First-principles data

Calculations on Se substituting for Cl in LiBaInCl6 (P312) (5.56% Se) with r²SCAN yield a length of lattice vector c of 6.510 Å, a mean distance between the dopant and its 2 nearest neighbours of 3.028 Å and a change in cell volume per atom of -0.543 %.

Calculations on the (0001) facet of Rh3Ru (P6_3/mmc) (4.3 Å thick film) with r²SCAN yield a ⟨d_NN⟩ of 2.552 Å, a distance between the top and bottom atomic planes of the slab of 2.108 Å and a shortest interatomic distance d_min of 2.552 Å.

With PET-OMat-S (machine-learned potential), we obtain for the (001) facet of Pb2SeTe (P4/nmm) (12.6 Å thick film) a surface energy σ of 0.1 J/m².

With r²SCAN, we obtain for a neutral Ir vacancy (site 1 of 3) in Ir3PtGe4 (Pm) (32-atom cell) a mean radial displacement of the defect's first coordination shell (positive outward) of -0.053 Å and a maximum displacement of a host atom from its unrelaxed position of 0.218 Å.

Calculations on the (100) facet of Ti2Sr2AsSbOF2 (I4mm) (4.0 Å thick film) with r²SCAN yield a surface energy σ of 0.9 J/m².

With r²SCAN+D3(BJ), we obtain for AlGaTeSe (P3m1) a length of lattice vector a of 3.916 Å and a length of lattice vector c of 33.39 Å.

Calculations on the (100) facet of CuCsS (Cmcm) (5.3 Å thick film) with HSE yield a ⟨d_NN⟩ of 2.555 Å, a distance between the top and bottom atomic planes of the slab of 3.756 Å and a shortest interatomic distance d_min of 2.160 Å.

Calculations on Sn substituting for V in ZnV2O4 (I41/amd) (1 in 8) with optB86b-vdW yield a D(E) averaged from about 0.4 eV below to about 0.4 eV above E_F of 0.507 states/eV per atom, a spin polarisation near the Fermi level of -3.16 %, a cell spin magnetic moment of 1.704 Bohr magnetons and a largest local magnetic moment (spin contribution) of 1.899 Bohr magnetons.

With SCAN+rVV10, we obtain for a Bi_Te center (site 1 of 3) in Pb8Se3Te5 (P2/m) (1 out of 10) (remark: doubtful: it includes the strain energy of another functional's geometry) a substitutional energy of 1.3 eV.

With HSE, we obtain for the (100) facet of Ga2Ni2Ca (P4/nmm) (8.2 Å thick film) a computed E_gap of 0.0 eV.

With GGA-PBEsol, we obtain for a neutral V_Ge center in GaCo3Ge2 (P6/mmm) (36 atoms per supercell) (remark: doubtful) a cell spin magnetic moment of 5.989 Bohr magnetons.

Calculations on a Sb_Se center in LiH2SeI (Pmma) (1 out of 8) with r²SCAN yield a cell spin magnetic moment of 1 Bohr magnetons and a largest local magnetic moment (spin contribution) of 0.365 Bohr magnetons.

With r²SCAN, we obtain for the (111) facet of Sc6Mg2O (Fm-3m) (15.6 Å thick film) a surface energy σ of 1.3 J/m².

Calculations on a free-standing 2D crystal of ReLi2Br6 (P-31m) (1L nanosheet) with HSE (remark: not the ground state) yield a CBM depth below vacuum of 4.6 eV.

Calculations on the (001) surface of MgY2Se3 (I4/mmm) (8.6 Å film) with r²SCAN+SOC yield a D(E) averaged from about 0.2 eV below to about 0.2 eV above E_F of 0.546 states/eV per atom.

With MACE-MPA-0 (machine-learned potential), we obtain for the (11-20) surface of KIrS2 (R-3m) (9.3 Å film) a surface energy σ of 0.7 J/m².

Calculations on the (110) surface of ScIrCoSn (F-43m) (6.7 Å film) with r²SCAN yield a D(E) averaged from about 0.2 eV below to about 0.2 eV above E_F of 0.483 states/eV per atom, a spin polarisation near the Fermi level of 7.38 % and a largest local magnetic moment (spin contribution) of 1.540 Bohr magnetons.

Calculations on a slab cut parallel to the (10-10) plane of AlZrMg (thickness ≈ 14 Å, indices referred to the ordered cell, Ga substituted for the outermost Al) with GGA-PBEsol yield a ⟨d_NN⟩ of 2.818 Å, a vertical distance between the top and bottom atoms of 11.75 Å and a distance from a substituent to the closest unsubstituted atom of the slab of 2.742 Å.

Calculations on the (100) facet of ZnAgAsO4 (I-4) (5.0 Å thick film) with GGA-PBEsol yield an ionization energy of 6.6 eV.

With DFT-LDA, we obtain for Cd2MgSTe2 (P3m1) (remark: doubtful: it includes the strain energy of another functional's geometry) a formation energy from the elements of -0.6 eV/atom.

Calculations on the (100) facet of NiYO3 (Pnma) (5.5 Å thick film) with r²SCAN+rVV10 yield a CBM depth below vacuum of 5.5 eV.

Calculations on an Ag_Rh center in Pd13Rh2 (P-1) (1 out of 4) with GGA-PBEsol yield a D(E) averaged from about 0.4 eV below to about 0.4 eV above E_F of 1.656 states/eV per atom.

With vdW-DF3-opt2, we obtain for the (110) facet of fcc RuH (11.2 Å thick film) a D(E) averaged from about 0.2 eV below to about 0.2 eV above E_F of 0.727 states/eV per atom.

Calculations on Li substituting for Hg (site 4 of 4) in Cd3Hg4STe6 (Cm) (25% Li) with HSE yield a computed largest E_g near the Fermi energy of 0.826 eV and a computed energy of the lowest unoccupied state relative to the highest occupied state of 0.000 eV.